{"formula": "GeAsSe", "sg": "Pnna", "case": "interstitial B", "xc": "DD-RSH-CAM", "d_min(B–As), q = 0 [angstrom]": 2.05, "d_min(B–As), q = -3 [angstrom]": 2.07}